r²SCAN predicts that a free-standing 0.74 nm diameter [0001] nanowire of Re (P63/mmc) (13 atoms per repeat, 300 K, current along the wire) (remark: not checked against measurements; magnetic here, unlike the bulk, perhaps spuriously) has a conductance in the ballistic limit of 4.73 G₀, a Sharvin conductance per unit area of 0.856 ×10¹⁵ S/m², a ballistic conductance per unit area normalised by its bulk value of 0.566, a bulk-normalized conductivity (CRTA, same τ as bulk) of 0.335 and a relative contribution of the majority spin channel to the total ballistic conductance of 81 %. PBEsol on rescaled r²SCAN geometries predicts that a free-standing 1.02 nm diameter [0001] nanowire of Ta2N (ditantalum nitride) (P-3m1) (30 atoms per unit cell, composition Ta20N10, T = 300 K, transport along the wire axis) (remark: not checked against measurements; functionals differ widely on its moments) has a ballistic electrical conductance for a chemical potential shift of -0.2 eV of 3.80 G₀, a ballistic electrical conductance for a chemical potential shift of -0.1 eV of 3.01 G₀, a ballistic electrical conductance for a chemical potential shift of +0.1 eV of 2.85 G₀ and a ballistic electrical conductance for a chemical potential shift of +0.2 eV of 2.55 G₀. PBEsol on rescaled r²SCAN geometries predicts that a free-standing 0.62 nm diameter [110] nanowire of Al2Sc (Fd-3m) (9 atoms per unit cell, composition Al6Sc3, T = 300 K, transport along the wire axis) (remark: not checked against measurements; functionals differ widely on its moments) has a ballistic electrical conductance for a chemical potential shift of -0.2 eV of 2.40 G₀, a ballistic electrical conductance for a chemical potential shift of -0.1 eV of 3.02 G₀, a ballistic electrical conductance for a chemical potential shift of +0.1 eV of 1.59 G₀ and a ballistic electrical conductance for a chemical potential shift of +0.2 eV of 0.696 G₀. PBEsol on rescaled r²SCAN geometries predicts that a free-standing 0.43 nm diameter [111] nanowire of HfN (hafnium nitride) (Fm-3m) (10 atoms per unit cell, composition Hf5N5, T = 300 K, transport along the wire axis) (remark: not checked against measurements) has a ballistic electrical conductance for a chemical potential shift of -0.2 eV of 0.413 G₀, a ballistic electrical conductance for a chemical potential shift of -0.1 eV of 0.174 G₀, a ballistic electrical conductance for a chemical potential shift of +0.1 eV of 0.107 G₀ and a ballistic electrical conductance for a chemical potential shift of +0.2 eV of 0.381 G₀. r²SCAN gives a free-standing 0.45 nm diameter [001] nanowire of TiSi2 (Cmcm) (4 atoms per repeat, as TiSi3, 300 K, current along the wire) (remark: not checked against measurements; partly reconstructed from the ideal cut; magnetic here, unlike the bulk, perhaps spuriously) a conductance in the ballistic limit of 1.96 G₀, a Sharvin conductance per unit area of 0.954 ×10¹⁵ S/m², a ballistic conductance per unit area normalised by its bulk value of 2.55, a bulk-normalized conductivity (CRTA, same τ as bulk) of 2.54 and a relative contribution of the majority spin channel to the total ballistic conductance of 100 %. RPBE on rescaled r²SCAN geometries gives a free-standing 0.57 nm diameter [010] nanowire of Ni2Si (Pnma) (9 atoms per repeat, as Ni6Si3, 300 K, current along the wire) (remark: not checked against measurements; functionals differ widely on its moments) a ballistic electrical conductance for a chemical potential shift of +0.1 eV of 2.23 G₀ and a ballistic electrical conductance for a chemical potential shift of +0.2 eV of 2.89 G₀. RPBE on rescaled r²SCAN geometries gives a free-standing 1.06 nm diameter [001] nanowire of TiSi (Pnma) (30 atoms per repeat, as Ti15Si15, 300 K, current along the wire) (remark: not checked against measurements) a conductance in the ballistic limit of 3.00 G₀, a Sharvin conductance per unit area of 0.257 ×10¹⁵ S/m², a ballistic conductance per unit area normalised by its bulk value of 1.09, a bulk-normalized conductivity (CRTA, same τ as bulk) of 0.394 and a relative contribution of the majority spin channel to the total ballistic conductance of 42 %. RPBE on rescaled PBEsol geometries gives a free-standing 0.46 nm diameter [110] nanowire of Ni (nickel) (Fm-3m) (4 atoms per unit cell, T = 300 K, transport along the wire axis) (remark: not checked against measurements) a ballistic electrical conductance for a chemical potential shift of -0.2 eV of 4.11 G₀, a ballistic electrical conductance for a chemical potential shift of -0.1 eV of 3.92 G₀, a ballistic electrical conductance for a chemical potential shift of +0.1 eV of 3.98 G₀ and a ballistic electrical conductance for a chemical potential shift of +0.2 eV of 5.35 G₀.